According to r2SCAN+rVV10, HfCl4 adsorbed on OH-terminated Si(111), with one OH on each top Si atom (coverage 0.87 per nm², intact) (remark: an idealized termination) has an adsorbate-induced shift of the vacuum level of 1.34 eV.